Computed values

rev-vdW-DF2 run on the reaction H2* → 2 H* on Mo(110) precovered with 8.0 H per nm², 1.12 nm² cell (remark: this method missed its lab check on clean surfaces' barriers) finished: transition-state energy relative to the separately adsorbed products = 1.05 eV, transition-state energy relative to the gas-phase reactant = -0.24 eV, change in apparent activation energy relative to the clean surface, both measured from the gas phase = 0.09 eV